Simulation summary

We ran transition-state theory on r²SCAN+rVV10 on the reaction O-H* + HfCl4 → O-HfCl3* + HCl at a full inhibitor layer of aniline (bound by aniline → C6H6N* + H*; 1.4 per nm²) on dried a-SiO2 substrate with strained Si exposed at the surface and free OH at 1.4 groups/nm² (1.45 nm² supercell, gas pressure 10 Pa) (remark: not checked against measurements; one patch of a glass that a learned potential made; the slab has a lower form; with estimated vibrations) and found that its Arrhenius activation energy of the reaction from the adsorbed state (250 °C) is 0.59 eV, its log10 of the prefactor of the reaction from the adsorbed state in s⁻¹ (250 °C) is 13.1, its log10 of the rate constant of the reaction from the adsorbed state in s⁻¹ (250 °C) is 7.4, its log10 of the reverse rate constant in s⁻¹ (250 °C) is 8.3, its Arrhenius activation energy of desorption of the gaseous product (250 °C) is 0.46 eV and its log10 of the prefactor of desorption of the gaseous product in s⁻¹ (250 °C) is 15.4.
When the reaction Ru(tmm)(CO)3 → Ru(tmm)(CO)2* + CO (Ru(tmm)(CO)3 = tricarbonyl(trimethylenemethane)ruthenium) at a full inhibitor layer of acetic acid (bound by AcOH + NH2* → C2H3O2* + NH3; 4.3 per nm²), less one molecule per cell, on non-crystalline Si3N4 with 4.3 surface NH2 and 4.3 surface NH per square nanometer (1.16 nm² supercell, gas pressure 10 Pa) is calculated with transition-state theory on rev-vdW-DF2//r²SCAN+rVV10 (remark: not checked against measurements; its edge-sharing tetrahedra may be unusually reactive; one patch of a glass that a learned potential made; the slab has a lower form; with estimated vibrations), the Arrhenius activation energy of the reaction from the adsorbed state (250 °C) is 1.71 eV, the log10 of the rate constant of the reaction from the adsorbed state in s⁻¹ (250 °C) is -3.0, the log10 of the reverse rate constant in s⁻¹ (250 °C) is 8.2 and the log10 of the reaction probability per collision (250 °C) is -16.4.